Simulation summary

r2SCAN with HSE06 band edges gives N on O's site in delafossite AgRhO2 (R-3m) (remark: further charges may be stable) a no. of unpaired e⁻ (charge 0) of 1 and a no. of unpaired e⁻ (charge -1) of 0.00.